Task: estimate the r2SCAN+rVV10 result for SrSn3Se4 (Pm).
Answer: rms displacement at 298 K (Sr, a) 0.105 Å, rms displacement at 298 K (Sr, b) 0.100 Å, rms displacement at 298 K (Sr, c) 0.131 Å, rms displacement at 298 K (Sn, a) 0.136 Å, rms displacement at 298 K (Sn, b) 0.125 Å and rms displacement at 298 K (Sn, c) 0.155 Å

Q: What does DFT-r2SCAN give for AgCu4F7 (Imm2)?
A: The rms displacement at 298 K (F, a) is 0.140 Å, the rms displacement at 298 K (F, b) is 0.140 Å and the rms displacement at 298 K (F, c) is 0.154 Å.

Task: estimate the r2SCAN+U result for RbWO(P2O7) (P2_1/c).
Answer: rms displacement at 298 K (P, a) 0.076 Å, rms displacement at 298 K (P, b) 0.081 Å, rms displacement at 298 K (P, c) 0.087 Å, rms displacement at 298 K (O, a) 0.112 Å, rms displacement at 298 K (O, b) 0.119 Å and rms displacement at 298 K (O, c) 0.118 Å

Task: estimate the DFT-r2SCAN result for AgBiW2O8 (I-4).
Answer: rms displacement at 298 K (Ag, c) 0.102 Å, rms displacement at 298 K (Ag, perpendicular to c) 0.115 Å, rms displacement at 298 K (Bi, c) 0.100 Å, rms displacement at 298 K (Bi, perpendicular to c) 0.094 Å, rms displacement at 298 K (W, c) 0.100 Å and rms displacement at 298 K (W, perpendicular to c) 0.082 Å

Task: estimate the r2SCAN+rVV10 result for InSiTe3 (C2/m).
Answer: rms displacement at 298 K (In, a) 0.117 Å, rms displacement at 298 K (In, b) 0.118 Å, rms displacement at 298 K (In, c) 0.155 Å, rms displacement at 298 K (Si, a) 0.101 Å, rms displacement at 298 K (Si, b) 0.101 Å and rms displacement at 298 K (Si, c) 0.129 Å

Task: estimate the DFT-r2SCAN result for CsPt(SO4)2 (P-1).
Answer: rms displacement at 298 K (Cs, a) 0.137 Å, rms displacement at 298 K (Cs, b) 0.152 Å, rms displacement at 298 K (Cs, c) 0.148 Å, rms displacement at 298 K (Pt, a) 0.093 Å, rms displacement at 298 K (Pt, b) 0.120 Å and rms displacement at 298 K (Pt, c) 0.111 Å

Task: estimate the DFT-r2SCAN result for RbVO2(IO3)2 (P-1).
Answer: rms displacement at 298 K (Rb, a) 0.151 Å, rms displacement at 298 K (Rb, b) 0.155 Å, rms displacement at 298 K (Rb, c) 0.155 Å, rms displacement at 298 K (V, a) 0.090 Å, rms displacement at 298 K (V, b) 0.115 Å and rms displacement at 298 K (V, c) 0.126 Å

Q: What does DFT-r2SCAN give for Ag2FeGeS4 (I-4)?
A: The rms displacement at 298 K (Ag, c) is 0.177 Å, the rms displacement at 298 K (Ag, perpendicular to c) is 0.163 Å, the rms displacement at 298 K (Fe, c) is 0.108 Å, the rms displacement at 298 K (Fe, perpendicular to c) is 0.114 Å, the rms displacement at 298 K (Ge, c) is 0.100 Å and the rms displacement at 298 K (Ge, perpendicular to c) is 0.100 Å.

Task: estimate the DFT-r2SCAN result for GaAlS3 (Cc).
Answer: rms displacement at 298 K (Ga, a) 0.102 Å, rms displacement at 298 K (Ga, b) 0.098 Å, rms displacement at 298 K (Ga, c) 0.092 Å, rms displacement at 298 K (Al, a) 0.097 Å, rms displacement at 298 K (Al, b) 0.098 Å and rms displacement at 298 K (Al, c) 0.093 Å

Task: estimate the DFT-r2SCAN result for Na5TlF8 (I-4).
Answer: rms displacement at 298 K (Na, c) 0.127 Å, rms displacement at 298 K (Na, perpendicular to c) 0.141 Å, rms displacement at 298 K (Tl, c) 0.095 Å, rms displacement at 298 K (Tl, perpendicular to c) 0.087 Å, rms displacement at 298 K (F, c) 0.118 Å and rms displacement at 298 K (F, perpendicular to c) 0.119 Å

Q: What does DFT-r2SCAN give for CrO(SeO4) (P-1)?
A: The rms displacement at 298 K (O, a) is 0.099 Å, the rms displacement at 298 K (O, b) is 0.099 Å and the rms displacement at 298 K (O, c) is 0.099 Å.

Task: estimate the r2SCAN+rVV10 result for ZnInGeAs3 (Cm).
Answer: rms displacement at 298 K (Ge, a) 0.093 Å, rms displacement at 298 K (Ge, b) 0.094 Å, rms displacement at 298 K (Ge, c) 0.097 Å, rms displacement at 298 K (As, a) 0.095 Å, rms displacement at 298 K (As, b) 0.100 Å and rms displacement at 298 K (As, c) 0.097 Å

Q: What does r2SCAN+rVV10 give for RbAs (P2_12_12_1)?
A: The rms displacement at 298 K (Rb, a) is 0.162 Å, the rms displacement at 298 K (Rb, b) is 0.200 Å, the rms displacement at 298 K (Rb, c) is 0.168 Å, the rms displacement at 298 K (As, a) is 0.139 Å, the rms displacement at 298 K (As, b) is 0.147 Å and the rms displacement at 298 K (As, c) is 0.136 Å.

Q: What does r2SCAN+rVV10 give for ZnSnSbP (Cc)?
A: The rms displacement at 298 K (Zn, a) is 0.112 Å, the rms displacement at 298 K (Zn, b) is 0.113 Å, the rms displacement at 298 K (Zn, c) is 0.113 Å, the rms displacement at 298 K (Sn, a) is 0.099 Å, the rms displacement at 298 K (Sn, b) is 0.099 Å and the rms displacement at 298 K (Sn, c) is 0.096 Å.

Q: What does DFT-r2SCAN give for TbBS3 (Pna2_1)?
A: The rms displacement at 298 K (Tb, a) is 0.091 Å, the rms displacement at 298 K (Tb, b) is 0.106 Å, the rms displacement at 298 K (Tb, c) is 0.086 Å, the rms displacement at 298 K (B, a) is 0.097 Å, the rms displacement at 298 K (B, b) is 0.096 Å and the rms displacement at 298 K (B, c) is 0.093 Å.

Task: estimate the r2SCAN+rVV10 result for AgInSeS (Cc).
Answer: rms displacement at 298 K (Se, a) 0.135 Å, rms displacement at 298 K (Se, b) 0.132 Å, rms displacement at 298 K (Se, c) 0.157 Å, rms displacement at 298 K (S, a) 0.136 Å, rms displacement at 298 K (S, b) 0.137 Å and rms displacement at 298 K (S, c) 0.126 Å